crystal  space group  system  theory  remark  O 1s core-level shift relative to the same site in the perfect crystal [eV]  O 1s XPS chemical shift vs. the mean of all oxygen sites in the defect-free crystal [eV]  O 1s initial-state CLS vs. the equivalent site in defect-free bulk [eV]  screening contribution to the O 1s binding-energy shift with respect to the corresponding site in the pristine crystal [eV]
monoclinic InGaZnO4  No. 10  Sn(In)-Zn(Ga) pair, Ga and Zn ordered in rows, charge 0, on the In site with 6 O at 2.17 to 2.23 Å, atom: O with 1 Zn at 2.07 Å, 1 Sn at 2.09 Å and 2 In at 2.21 Å, 2.1 Å from the defect  r2SCAN ΔSCF  such values missed their lab check  0.08  -0.02  0.12  -0.04